Computed values

Formula & Symmetry & Theory & Drude plasma frequency [eV] & Fermi-surface rms average of v$_{F}$ [×10⁵ m/s] & Interconnect figure of merit ρλ [×10⁻¹⁶ Ω m²] & Minimum unscreened plasma frequency [eV] & Largest principal value of ω$_{p}$ [eV] & ρλ product along the best axis [×10⁻¹⁶ Ω m²] \\
\hline
Sc-Ni-Ir compound Sc$_{3}$Ni$_{2}$Ir & P4/mmm, No. 123 & r2SCAN & 5.28 & 5.67 & 10.6 & 4.71 & 6.26 & 8.22 \\
barium telluride BaTe$_{3}$ & Pmma, No. 51 & r2SCAN+rVV10 & 1.82 & 5.83 & 99.3 & 0.28 & 3.04 & 37.8 \\
ThMn12-type Fe$_{12}$Y & I4/mmm, No. 139 & r2SCAN & 3.66 & 3.32 & 16.8 & 3.54 & 3.88 & 14.8 \\
yttrium manganese germanide YMnGe & P4/nmm, No. 129 & r2SCAN & 0.53 & 1.10 & 209 & 0.48 & 0.62 & 161 \\
Sr-Hg-In compound SrHg$_{2}$In$_{2}$ & I4/mmm, No. 139 & r2SCAN & 5.77 & 9.70 & 14.7 & 5.05 & 6.10 & 13.3 \\
Pd-Ag-Bi compound Pd$_{15}$AgBi$_{4}$ & P4/mmm, No. 123 & r2SCAN & 2.27 & 3.41 & 36.2 & 1.72 & 2.50 & 30.1 \\
lanthanum magnesium nickel germanide La$_{2}$MgNi$_{3}$Ge$_{4}$ & P-4m2, No. 115 & r2SCAN & 4.15 & 5.16 & 15.1 & 2.71 & 4.71 & 11.8 \\
Mg-Au-Al compound Mg$_{6}$Au$_{2}$Al & Immm, No. 71 & r2SCAN & 4.09 & 6.60 & 21.0 & 3.29 & 4.55 & 18.0 \\
Sc-Co-Ru-Sn compound Sc$_{3}$CoRu$_{2}$Sn$_{3}$ & P-62m, No. 189 & r2SCAN & 3.34 & 3.66 & 17.7 & 2.64 & 4.41 & 11.1 \\
La3In3Al2 & Cmcm & r2SCAN & 1.66 & 3.03 & 58.1 & 1.30 & 1.96 & 43.4 \\
Eu2TlIn3 & P3m1 & r2SCAN & 1.75 & 4.66 & 78.6 & 1.29 & 1.94 & 65.2 \\
Zr-Pd-Au compound ZrPd$_{2}$Au & Pmmn, No. 59 & r2SCAN & 4.54 & 5.87 & 14.6 & 3.66 & 4.96 & 12.1 \\